DFT results

We ran r2SCAN on a Ga atom (with a share of the trapped electrons; neighbours O at 1.85, 1.89 and 1.91 Å; nearest metal Ga at 2.57 Å; 1.72 Å from the defect) at an O vacancy (charge 0; the missing O was bonded to 1 In and 2 Ga; nearest metals Ga at 1.5 Å, Ga at 1.7 Å, In at 2.4 Å, In at 3.2 Å and Ga at 3.6 Å) in amorphous InGaZnO4 cooled from the melt at 3 K/ps (remark: not checked against measurements; a learned potential made the glass; with the core hole its sign may differ) and found that its initial-state gallium 1s core-electron binding energy minus its mean value in the film without defects is 0.30 eV and its initial-state gallium 1s core-electron binding energy minus that of the same atom without the defect is 0.27 eV.